Crystal & Symmetry & System & Functional & Remark & Highest zone-center phonon frequency [cm-1] \\
\hline
Cd5S2SeTe2 & R3m & -0.75% uniaxial strain along [0001] & PBEsol & without LO-TO splitting & 277 \\